Computed values

With DFT (PBEsol), we obtain for W on the Hf site (W_Hf) (6-fold site) in Ge2 Hf3 (space group P4/mbm, tetragonal) (substitution level 1/18) an average DOS within approximately ±0.4 eV of the Fermi level of 0.596 states/eV per atom.
With r²SCAN+rVV10+SOC, we obtain for Al3 Cu1 Ge2 Y3 (space group P31m, trigonal) an average DOS within approximately ±0.4 eV of the Fermi level of 0.382 states/eV per atom.
With BEEF-vdW, we obtain for Te on the As site (Te_As) (site 1 of 2) in As4 La5 Sb1 (space group Immm, orthorhombic) (substitution level 1/12) an average DOS within approximately ±0.4 eV of the Fermi level of 0.176 states/eV per atom.
With hybrid DFT (HSE06), we obtain for Si on the Al site (Si_Al) in D0c Pt3Al (substitution level 1/8) an average DOS within approximately ±0.4 eV of the Fermi level of 0.382 states/eV per atom.